[r²SCAN+rVV10] hexagonal La(0001) deposited on hexagonal Si₃N₄(0001): shortest interatomic distance across the interface = 2.44 Å, dipole potential step across the interface = -1.16 eV
[r²SCAN+rVV10] cubic PrMg(100) deposited on hexagonal PbI₂(0001) [4H polytype]: shortest interatomic distance across the interface = 3.29 Å, dipole potential step across the interface = -1.85 eV